DFT results

compound, symmetry, system, method, remark, result
"AlN(10-10) fully covered by NH2 on the top Al sites and H on the top N sites, one per site", -, "reaction N-H* + SiH(NMe2)3 → N-SiH(NMe2)2* + HNMe2 (first ligand exchange), surface cell area 0.93 nm²", RPBE//r2SCAN+rVV10, not checked against measurements, "energy of adsorption before reaction, with negative values for bound states 0.53 eV; E_rxn at the most stable site found (separated products vs. separated reactants) 0.28 eV"
reaction RuO(EtCp)* → RuO* + (EtCp)* on Ru(0001), -, -, rev-vdW-DF2, this method puts whole depositions too far uphill, reaction energy for separately adsorbed reactants and products -0.11 eV
amorphous ternary oxide containing gallium and zinc in a mole ratio of 2 to 1, -, "Zn atom (bonded to 4 O; 3.95 Å from the defect) at interstitial H (charge -1; as H on metal; nearest metals Zn at 1.6 Å, Zn at 1.7 Å, Zn at 2.4 Å, Zn at 2.8 Å and Ga at 3.5 Å)", r2SCAN meta-GGA, such values missed their lab check; a learned potential made the glass; usually not the lowest form at this charge; includes a lasting rearrangement of the glass, ⁶⁷Zn quadrupolar coupling constant C_Q 26.9 MHz; quadrupole asymmetry parameter η 0.23
bcc Mo(110) / 7.2 N atoms per nm² / hcp Ru(0001) junction, -, "stack given from the bottom upwards, 14:15 matched surface cells, coherency strain up to 1.4%, azimuthal misorientation 11° between successive crystals' close-packed rows", LAK + Landauer transport, the same calculation in r2SCAN missed its lab check on sharp joins of pure metals; an idealized interface, resistance–area product (RA) 1.25 fΩ m²; ⟨R⟩ for electrons impinging from the bottom Mo lead 55.8 %; average probability that an electron coming from the upper Ru is reflected 70.0 %; Landauer–Büttiker conductance per unit area 0.5029 ×10¹⁵ S/m²
gas-phase reaction Hf(NEtMe)4 → Hf(NHMe)(NEtMe)3 + C2H4, -, -, PBE0-D3(BJ), not checked against measurements, "reaction enthalpy change, ΔH_rxn (298 K) 91.9 kJ mol⁻¹; molar reaction entropy Δ_rS_m at 298 K and 1 bar 168 J/(mol K)"
PH3* dissociation to PH2* + H* at the (110) surface of molybdenum, -, -, RPBE//rev-vdW-DF2, "no saddle, as the path falls straight to the products; a reactant or product has no intact minimum; further bonds break past the saddle", E_max of the proposed path vs. gas-phase reactant -1.11 eV
wurtzite AlN with Ca on 8.33% of the cation sites and Ti on 8.33% of the cation sites, -, "stress-free, one quasi-random Al40Ca4Ti4N48 cell", DFT-LDA, the same calculation in r2SCAN+rVV10 missed its lab check, electromechanical coupling coefficient k_t² 10.5 %
Σ3 (22-1)/(001)[1-10] asymmetric tilt grain boundary in fluorite CoSi2, -, -, LAK + Landauer transport, the same calculation in r2SCAN missed its lab check on pure metals' clean boundaries; a lower structure may exist, resistance–area product (RA) 2.91 fΩ m²; mean reflection coefficient for electrons arriving from the (22-1) grain 70.3 %; mean reflection coefficient for electrons arriving from the (001) grain 69.3 %; Landauer–Büttiker conductance per unit area 0.2398 ×10¹⁵ S/m²
YReB4, Pbam, "r2SCAN structure, axes c < a < b", LAK + Boltzmann transport with a constant relaxation time, the same calculation in r2SCAN missed its lab check on Hall coefficients for a constant mean free path; the mean Hall coefficient's sign depends on the scattering that is assumed, "ordinary RH at 295 K (H ∥ a, low-field limit, negative if electron-like) 1.29 ×10⁻¹⁰ m³/C; ordinary low-field Hall coefficient RH for B ∥ b at 295 K (negative for electrons) 3.44 ×10⁻¹⁰ m³/C; low-field ordinary Hall coefficient RH at 295 K for B ∥ c -0.035 ×10⁻¹⁰ m³/C; orientationally averaged weak-field ordinary Hall coefficient at 295 K 1.56 ×10⁻¹⁰ m³/C"
diamond cubic Si, Fd-3m, "interstitial Zr, charge 0, spin 1, about C3v symmetry, nucleus: Si with 4 Si at 2.33 to 2.35 Å, 4.54 Å from the atom with the most spin, mean of 6 alike", PBEsol on HSE06 geometries, the ground state is unsure; not fully relaxed, local spin population from Voronoi analysis 0.010 electrons
"In-Ga-Zn oxide (amorphous, 10:1:1 metal atomic ratio)", -, "Ga atom (bonded to 4 O at 1.81 to 1.87 Å), defect-free quenched configuration #4", LAK on r2SCAN geometries, such values missed their lab check; a learned potential made the glass, C_Q (e²qQ/h) of ⁷¹Ga 8.2 MHz
gas-phase reaction GeMe3(dmp) → GeMe3 + dmp, -, dmp: 3-dimethylaminopropyl, a collision-limit estimate on r2SCAN-D4//PBE0-D3(BJ), not checked against measurements, upper limit of log10 k∞ (k∞ in s⁻¹) at 200 °C -12.1; upper limit of log10 k∞ (k∞ in s⁻¹) at 300 °C -6.4; upper limit of log10 k∞ (k∞ in s⁻¹) at 400 °C -2.3
single Mo adatom on W-substituted Cu(111) (W in 1/4 of the top layer), -, -, GGA-PBEsol, "not checked against measurements; the adatom is metastable, as it's lower once it enters or rearranges the surface; it may sink or react before it hops; functionals disagree on its spin; the added element's arrangement is assumed", "adatom migration barrier for hopping in the most favorable direction 0.532 eV; adatom–surface atom exchange barrier, Eex 0.678 eV"
gas-phase reaction SnMe3(NH2) → SnMe3 + NH2, -, -, PBE0-D3(BJ), -, length of the Sn-N bond to the dissociating ligand before dissociation 2.046 Å; total Mayer-Wiberg bond order to the leaving ligand 0.83; relaxed force constant of the breaking bond 249 N/m; net charge on the dissociating ligand in the undissociated reactant from Bader analysis -0.57 e; vertical electronic dissociation energy (unrelaxed fragments) 331 kJ mol⁻¹
CuAu-I ordered InGaAs2, P-4m2, "Ir on Ga's site, net spin 0 μB at charge +2 and 1 μB at charge +1", r2SCAN meta-GGA, one charge would lose its carrier to a band; this method missed its lab check, transition level ε(+/2+) measured from the VBM -0.03 eV; transition level ε(+/2+) measured down from the CBM 0.33 eV
amorphous Al2O3 with 7.2 OH per nm², -, "reaction BuPO3H2 → O2P(OH)Bu* + H* (by O-H scission; BuPO3H2 = butylphosphonic acid), 1.11 nm² cell", r2SCAN+rVV10, not checked against measurements; one patch of a glass that a learned potential made; other bonds change too; the slab has a lower form, "reaction energy before product desorption, relative to the separated reactants, with the surface annealed -2.26 eV"
monoclinic HZO (HfZrO4), Pc, "N in an interstitial position, alloy with ordered site occupancies, in the most stable geometry found along its diffusion pathway", HSE06 hybrid DFT, a rival form or path lies close; not checked against measurements, "relaxation volume at charge -3, Fermi level at the top of the valence band 10.3 Å3; trace of the relaxation volume tensor for q = -3, EF at the CBM 5.0 Å3"
oxidation of the Ge–Sn bond in the GeSn cluster model Ge(OH)3-SnH3 by H2O2 in aqueous solution, -, "microsolvated by 3 additional H2O, etchant at 1 M, multistep oxidative route, not the lowest identified", r2SCAN-D4/SMD//B3LYP-D4, this method missed its lab check, Δ‡G at 25 °C (greatest increase from the reactants or any preceding local minimum) 95.0 kJ mol⁻¹
"loss of one Br atom from adsorbed SiBrI to the surface, forming SiI* and Br*, on Si-terminated Mo3Si(110)", -, -, r2SCAN+rVV10//rev-vdW-DF2, the same calculation in rev-vdW-DF2 missed its lab check, activation energy from the adsorbed reactant 0.40 eV
orthorhombic LaPd, Cmcm, "DFT-r2SCAN optimised structure, a0 < c0 < b0", LAK, -, G/A (ballistic) across (111) 0.652 ×10¹⁵ S/m²
a-InGaZnO4 (cooling rate 270 K/ps), -, "O atom (bonded to 2 In and 1 Ga at 1.84 to 2.17 Å), defect-free quenched configuration #6", r2SCAN meta-GGA, such values missed their lab check; a learned potential made the glass, ¹⁷O quadrupole coupling C_Q (eQV_zz/h) 4.82 MHz; quadrupole asymmetry parameter η 0.19
OH-terminated amorphous TiO2 (4.1 OH nm⁻²), -, "reaction O-H* + Hf(NO3)4 → O-Hf(NO3)3* + HNO3, in-plane cell area 1.46 nm², pressure of the gas 10 Pa", transition-state theory on rev-vdW-DF2//r2SCAN+rVV10, this method missed its lab check on sticking probabilities; one patch of a glass that a learned potential made, activation energy for reaction out of the adsorbed state from the Arrhenius equation at 250 °C 0.69 eV; log10 of the forward rate constant from the adsorbed state (s⁻¹) at 250 °C 6.8; log10 of the reverse rate constant in s⁻¹ at 250 °C 11.6; lg of the reactive collision probability at the surface at 250 °C -1.0
gas-phase reaction Ni(OAc)2 → Ni(OAc) + OAc, -, -, PBE0-D3(BJ), a ground state's spin is unsure, "min. d(Ni-O) to the dissociating ligand, reactant structure 1.968 Å; longest Ni-O(leaving ligand) distance in the reactant geometry 2.002 Å; total Mayer-Wiberg bond order to the leaving ligand 0.60; net charge on the dissociating ligand in the undissociated reactant from Bader analysis -0.64 e; vertical electronic dissociation energy (unrelaxed fragments) 420 kJ mol⁻¹"
oxygen vacancy (V_O) in amorphous indium gallium oxide with In:Ga = 1:5, -, "number of atoms: 180, sample index: 7", HISS + transition-state theory with r2SCAN prefactors, a learned potential made the glass; not checked against measurements, "lg(D / cm² s⁻¹) at 100 °C, Fermi level at EC, with trapping at charge 0 -25.4; lg(D / cm² s⁻¹) at 200 °C, Fermi level at EC, with trapping at charge 0 -20.0; lg(D / cm² s⁻¹) at 300 °C, Fermi level at EC, with trapping at charge 0 -16.6; lg(D / cm² s⁻¹) at 400 °C, Fermi level at EC, with trapping at charge 0 -14.2"